Relaxed structures from a DFT study of the gas-phase protolysis TiI4 + PH3 → Ti(PH2)I3 + HI

They can include metastable forms and fragments. Learned potentials proposed many of the starting structures.

A free molecule (2 H, 3 I, 1 P and 1 Ti atoms, singlet), relaxed in ωB97X-D3(BJ):
7
pbc="F F F"
Ti -0.435 -0.655 0.034
I -2.264 -0.404 1.714
I -1.189 -1.329 -2.248
I 1.533 -1.965 0.874
P 0.189 1.606 -0.325
H 0.813 1.604 0.956
H 1.353 1.143 -1.005

The reactants' complex (3 H, 4 I, 1 P and 1 Ti atoms, singlet), relaxed in ωB97X-D3(BJ):
9
pbc="F F F"
Ti 0.593 -1.041 0.188
I 0.916 0.061 2.464
I -1.732 -1.938 -0.35
I 1.813 -3.222 0.57
I 1.947 -0.107 -1.76
P -0.648 1.146 -0.204
H -1.238 1.337 -1.468
H 0.09 2.339 -0.079
H -1.74 1.427 0.638
